With HSE06, we obtain for NbW3CN3 (P3m1) a volume of 10.3 Å³/atom.

With PET-OMat-S (machine-learned potential), we obtain for Ag2Cu3Zn (P4/mmm) a volume of 14.2 Å³/atom.

Calculations on orthorhombic PbSbNO2 (Ima2, No. 46) with HSE06 yield a volume of 13.3 Å³/atom.

With vdW-DF-cx, we obtain for CaAgAsO4 (Cmcm) a volume of 13.9 Å³/atom.

With r2SCAN, we obtain for orthorhombic Cu2AgPS4 (Pmn21, No. 31) (+2.4% axial strain in the [010] direction) a volume of 18.6 Å³/atom.

Calculations on Sb3Al3N2As4 (P3m1) with LDA yield a volume of 21.9 Å³/atom.

With PET-MAD-S 1.6 (machine-learned potential), we obtain for Nb4TiMo3 (P4/mmm) a volume of 17.1 Å³/atom.

Calculations on trigonal BaRbSbCl6 (P312, No. 149) with PBEsol yield a volume of 36.6 Å³/atom.